According to B3LYP-D4/C-PCM with no outer waters, [Cr(HO2)(H2O)5]2+ (solvent: water) (octahedral, quartet, ligand bound by 1 O, protonated at O; ligand, in any protonation state: peroxide) has a bond length between Cr and the ligand O atom of 1.883 angstrom, a shortest Cr–Ow bond distance of 2.010 angstrom and a max. chromium–water bond length r(Cr–Ow) of 2.064 angstrom.

At the B3LYP-D4/C-PCM with no outer waters level, [CrO3(O2)]2- in aqueous media (tetrahedral, singlet, ligand bound by 1 O; ligand, in any protonation state: peroxide) shows a bond length between Cr and the ligand O atom of 1.766 angstrom, a shortest bond length from Cr to oxo of 1.611 Å and a longest bond length from Cr to oxo of 1.625 Å.